Computed values

Calculations on Pca2₁ Hf0.5Zr0.5O2 with 6.25% Sn on the cation sites ((001) thin film, -2% epitaxial strain, one Hf15Zr15Sn2O64 SQS supercell, lowest unconstrained path found for ferroelectric switching of 32 f.u.) with HSE06 on r2SCAN+rVV10 geometries yield a calculated band gap (at the transition state) of 5.5 eV.
Calculations on the reaction Ir(cod)(Cp)* + O* → Ir(cyclo[CCH2CH2CHCHCH2CH2CH])(Cp)* + OH* on Ir(111) precovered with 7.4 O per nm² (1.61 nm² cell, cod: 1,5-cyclooctadiene) with harmonic transition-state theory on r2SCAN+rVV10//rev-vdW-DF2 (remark: the same calculation in rev-vdW-DF2 missed its lab check on clean surfaces' barriers; the barrier may be too high, as the path starts above the reactants' lowest state; may be too fast, as any rise to the separated fragments isn't counted) yield a log10 of the forward rate constant in s⁻¹ (200 °C, per site at unit coverages) of -2.8, a log10 of the forward rate constant in s⁻¹ (300 °C, per site at unit coverages) of 0.2 and a log10 of the forward rate constant in s⁻¹ (400 °C, per site at unit coverages) of 2.3.
With HSE06-D3(BJ)//r2SCAN+rVV10, we obtain for the etch step (*N)(*O)2Si(OH) + H2O(g) → (*O)2Si(OH)2 + *NH (H2O breaking the Si-N back bond, with a neighbouring group of the surface as the proton's relay) on Si2N2O (amorphous, surface groups per nm²: 1.7 NH2, 3.4 OH, 3.4 NH) (scission of the 1.71 Å bond at the Si with starting bonds Si-O 1.62, 1.63, 1.63 Å and Si-N 1.71 Å, in-plane cell area 1.18 nm²) (remark: its edge-sharing tetrahedra may be unusually reactive; one patch of a glass that a learned potential made; one site of one small amorphous model; the surface is metastable, as it has a lower form) a calculated gap of the thin slab with its surface states (with the products adsorbed) of 5.27 eV.
Calculations on a complex of a Mo substitutional on In and an Al substitutional on In in bixbyite indium oxide in Ia-3, No. 206 (charge +2, spin 1/2, on the In site with 6 O at a mean 2.18 Å and the In site with 6 O at a mean 2.19 Å, about C1 symmetry, nucleus: Al with 5 O at 1.83 to 1.97 Å, part of the defect, 3.53 Å from the atom with the most spin) with DD-PBE0 on HSE06 geometries yield a quadrupole coupling eQVzz/h of ²⁷Al of 5.88 MHz and a net spin on the atom (in its Voronoi cell) of 0.001 electrons.